| Compound | Symmetry | Method | Result |
|---|---|---|---|
| intermetallic Sr₄CaMg₅ | P4/mmm | r²SCAN | interband ε2 (3 eV) 4.5; interband ε2 (5 eV) 1.5 |
| intermetallic Y₂Ni₄Zn₅ | Fmmm | r²SCAN | interband ε2 (0.5 eV) 92; interband ε2 (0.75 eV) 44; interband ε2 (1 eV) 28; interband ε2 (1.25 eV) 28; interband ε2 (1.5 eV) 21; interband ε2 (2 eV) 15 |
| TaRuAs | P-6m2 | r²SCAN | interband ε2 (3 eV) 30; interband ε2 (5 eV) 13 |
| BaAg₅Se₄ (barium silver selenide) | Immm | r²SCAN+rVV10 | interband ε2 (3 eV) 4.3; interband ε2 (5 eV) 7.3 |
| intermetallic NbNiGa | P6₃/mmc | r²SCAN | interband ε2 (0.5 eV) 35; interband ε2 (0.75 eV) 33; interband ε2 (1 eV) 32; interband ε2 (1.25 eV) 24; interband ε2 (1.5 eV) 22; interband ε2 (2 eV) 23 |
| intermetallic Ca₂Au₄ZnGa₃ | P4̄m2 | r²SCAN | interband ε2 (0.5 eV) 108; interband ε2 (0.75 eV) 52; interband ε2 (1 eV) 31; interband ε2 (1.25 eV) 20; interband ε2 (1.5 eV) 16; interband ε2 (2 eV) 16 |
| V2Ru3Pd3 | Pmmm | r²SCAN | interband ε2 (0.5 eV) 75; interband ε2 (0.75 eV) 81; interband ε2 (1 eV) 81; interband ε2 (1.25 eV) 73; interband ε2 (1.5 eV) 63; interband ε2 (2 eV) 51 |
| intermetallic MnRh₄Ir | Cmmm | r²SCAN | interband ε2 (0.5 eV) 181; interband ε2 (0.75 eV) 113; interband ε2 (1 eV) 83; interband ε2 (1.25 eV) 65; interband ε2 (1.5 eV) 54; interband ε2 (2 eV) 37 |